DFT results

r²SCAN predicts that In₂CuAu [P3̄m1] has a lowest optical-branch frequency at the BZ center (negative for an imaginary mode) of 91.66 1/cm. HSE06 gives Ge₅C₃ [P4̄3m] a calculated bandgap of 0.0 eV.